[r²SCAN+rVV10] Mg3Si4O12 (Cc): net magnetic moment = 0.00 μB per atom